Computed values

- baddeleyite (zirconium(IV) oxide), vacancy-La pair (VO–LaZr), charge +2, spin 1/2, on the O site with 3 Zr at a mean 2.09 Å, about C1 symmetry, nucleus: O with 2 Zr at 1.98 to 2.19 Å and 1 La at 2.40 Å, 2.43 Å from the atom with the most spin: r²SCAN on HSE06 geometries (remark: in a test radical the isotropic part was over 25% off the all-electron value) ¹⁷O Fermi contact term -41.4 MHz, ¹⁷O anisotropic HFCC A_aniso (A∥ = A_iso + 2A_aniso) -34.6 MHz